Simulation summary

Ni2P (P-62m) | DFT (r2SCAN) | net moment: 0.00 μB per atom
BaAlBO4 (P2_1/c) | DFT (r2SCAN) | net moment: 0.00 μB per atom
Y2MoO5 (Pnma) | r²SCAN+U (remark: the magnetic order is undecided) | net moment: 0.25 μB per atom
Mg8Hg4Zn4SeS15 (Cm) | r²SCANh | net moment: 0.00 μB per atom